When RhTe2/monolayer PdSe2 is calculated with r2SCAN+rVV10, the change of vacuum level on adding the sheet is -0.074 eV.
We ran r2SCAN+rVV10 on monolayer BiOI on Ir(110) and found that its change of vacuum level on adding the sheet is -0.787 eV.
We ran r2SCAN+rVV10 on TaSe2/monolayer BiOCl and found that its change of vacuum level on adding the sheet is -0.019 eV.
We ran r2SCAN+rVV10 on 1T-TaSe2/monolayer WSi2N4 and found that its change of vacuum level on adding the sheet is -0.179 eV.
We ran r2SCAN+rVV10 on Ir(110)/monolayer GaSe and found that its change of vacuum level on adding the sheet is -0.674 eV.
When Sb(0001)/monolayer ZrS2 is calculated with r2SCAN+rVV10, the change of vacuum level on adding the sheet is 1.205 eV.
We ran r2SCAN+rVV10 on monolayer α-In2Se3 (tetrahedral In down) on Ir(110) (remark: the sheet didn't stay whole) and found that its change of vacuum level on adding the sheet is 0.223 eV.
We ran r2SCAN+rVV10 on 1T-TaS2/monolayer h-BN and found that its change of vacuum level on adding the sheet is -0.160 eV.
When Al(111)/monolayer phosphorene is calculated with r2SCAN+rVV10, the change of vacuum level on adding the sheet is 0.421 eV.
When Mg(10-10)/monolayer WS2 is calculated with r2SCAN+rVV10, the change of vacuum level on adding the sheet is 0.623 eV.
We ran r2SCAN+rVV10 on In(001)/monolayer α-In2Se3 (octahedral In down) and found that its change of vacuum level on adding the sheet is -0.137 eV.
When Al(110)/monolayer MoSSe (Se side down) is calculated with r2SCAN+rVV10, the change of vacuum level on adding the sheet is 0.943 eV.
We ran r2SCAN+rVV10 on NiSi2(111)/monolayer TiS3 (remark: the sheet didn't stay whole) and found that its change of vacuum level on adding the sheet is 0.354 eV.
When monolayer InSe on Mg(10-10) is calculated with r2SCAN+rVV10, the change of vacuum level on adding the sheet is 0.499 eV.
When Ir(110)/monolayer PtSe2 is calculated with r2SCAN+rVV10, the change of vacuum level on adding the sheet is 0.019 eV.
When monolayer WSSe (S side down) on Mg(10-10) is calculated with r2SCAN+rVV10, the change of vacuum level on adding the sheet is 0.081 eV.